Computed values

Compound  Space group  Case  Theory  Remark  Result
zinc-blende Si₀.₅Ge₀.₅  -  +1.6% biaxial strain in the (001) plane, other dimensions held  DFT (PBEsol)  -  mean distance to the closest neighbouring atom 2.424 Å; shortest Ge–neighbor distance in the first coordination shell 2.424 Å; maximum first-shell Ge–neighbour separation r_max 2.424 Å
Ga₃ScMg₂O₈  #8  -1.5% biaxial strain in the (001) plane  DFT (PBE)  doubtful  directionally averaged hole effective mass (harmonic mean) 1.957 m₀
GeSiN2O  P21  -1.5% biaxial strain in the (010) plane  DFT (PBEsol)  -  maximum first-shell Si–neighbour separation r_max 1.732 Å; relative change in the (010) interplanar spacing 0.280 %
Mo₂Zr₂C₃Si  #186  +1.5% uniaxial strain along [1-100], other dimensions held  r2SCAN meta-GGA  -  mean distance to the closest neighbouring atom 2.268 Å; shortest Mo–neighbor distance in the first coordination shell 2.167 Å; maximum first-shell Mo–neighbour separation r_max 2.258 Å
Si₆Ge₅C  #8  +3.6% shear strain between [001] and [010]  DFT (PBEsol)  -  E_strained − E_unstrained 5.259 meV per atom; shear stress 2.448 GPa
YInAlN3  C2/m  -  DFT (PBE)  -  electron effective mass m* 0.17 m₀
perovskite RbMnF3  Pm-3m  +2.4% biaxial strain in the (001) plane, other dimensions held  r2SCAN meta-GGA  -  maximum atom-resolved spin moment 4.592 Bohr magnetons; E_strained − E_unstrained 7.401 meV per atom; average in-plane stress (tensile positive) 3.534 GPa
YGaIn₄N₆  #8  -  GFN1-xTB (tight binding)  -  bulk modulus 61 GPa
Al₃In₅P₄As₄  #8  -  DFT (PBEsol)  -  softest optical mode frequency at q = 0 (negative if unstable) 43.02 cm⁻¹
hexagonal ZnLiSb  -  -  HSE06@PBE  -  calculated VBM–CBM gap 0.97 eV
ZnTiBr6  R-3  -  PET-MAD-S 1.6 (machine-learned potential)  without LO-TO splitting  ω_max(Γ) 232 cm⁻¹
HfSnO4  Cmmm  -  DFT (PBEsol)  -  average volume per atom 12.5 Å³/atom